{"compound": "La2PI2", "space_group": "P-3m1", "method": "PBEsol with the coupling to phonons", "γ [mJ/(mol K²)]": 4.94}
{"compound": "Ca₂C", "space_group": "C2/m", "method": "PBEsol with the coupling to phonons", "γ [mJ/(mol K²)]": 7.41}
{"compound": "ScPtCu₄", "space_group": "F4̄3m", "method": "PBEsol with the coupling to phonons", "γ [mJ/(mol K²)]": 17.04}
{"compound": "RhPt₄SnP", "space_group": "P4/mmm", "method": "PBEsol with the coupling to phonons", "γ [mJ/(mol K²)]": 2.68}